Calculated properties

* WAlO4(20-1) surface (C2/m), outermost layer O, subsurface O and Al: r²SCAN+U E_surf 1.19 J/m²